First-principles data

Within r2SCAN meta-GGA, tetragonal GaAl3Sb4 (P-4m2, tetragonal) is found to have a calculated energy gap of 1.2 eV. Within HISS, CoPt4Ni (P4/mmm) (+1.5% uniaxial strain along [100]) is found to have an electronic density of states near the Fermi level (within about 0.2 eV) of 0.315 states/eV per atom, a degree of spin polarisation around EF of -13.81 %, a largest local magnetic moment (spin contribution) of 2.513 μ_B, an elastic strain energy of 3.087 meV atom⁻¹ and an axial stress under uniaxial loading (tensile positive) of 4.602 GPa. Within WC, hexagonal Y2ZnAl3 (P6_3/mmc, hexagonal) is found to have a calculated energy gap of 0.0 eV. Within r2SCAN meta-GGA, orthorhombic Hg3SSeTe (Imm2, orthorhombic) (remark: without LO-TO splitting) is found to have a highest optical phonon frequency at Γ of 216 1/cm.